crystal, space group, case, method, remark, surface energy [J/m²]
CaZnGe, P-6m2, "(11-20) surface, 6.3 Å film", PBEsol, -, 1.16
Cs₂CaClI₃(0 1 0) surface, "Immm, #71", 15.1 Å film, SG4, doubtful: it includes the strain energy of another functional's geometry, 0.11
CdZn₄Se₃Te₂(0 1 0) surface, "Imm2, #44", 8.4 Å film, PBEsol, -, 0.34
PtAg3, R-3m, "(11-20) surface, 8.4 Å film", r2SCAN+SOC, doubtful: it includes the strain energy of another functional's geometry, 1.32
Ag₂AsSe₃(0 1 0) surface, "Imm2, #44", 12.0 Å film, PET-MAD-S 1.6 (machine-learned potential), -, 0.19
Co5Ga6, Immm, "(001) surface, 18.0 Å film", HSE06, doubtful: it includes the strain energy of another functional's geometry, 1.67
TlSbO₄(0 1 0) surface, "Cmmm, #65", 10.8 Å film, MACE-MPA-0 (machine-learned potential), -, 0.30
Zr₆GeSb₂(101̄0) surface, "P6̄2m, #189", 19.5 Å film, PET-OMAD-S (machine-learned potential), -, 1.53
Y₂ScAlO₆(0 1 0) surface, "P2₁/c, #14", 8.3 Å film, PBEsol, -, 1.42
Ga4NP3, P3m1, "(11-20) surface, 9.2 Å film", WC, doubtful: it includes the strain energy of another functional's geometry, 0.56
MnAuO₃(1 0 0) surface, "P2₁/m, #11", 4.4 Å film, HSE06, not the ground state; doubtful: it includes the strain energy of another functional's geometry, 0.54
Ir8Co, I4/mmm, "(100) surface, 8.0 Å film", r2SCAN, doubtful, 2.98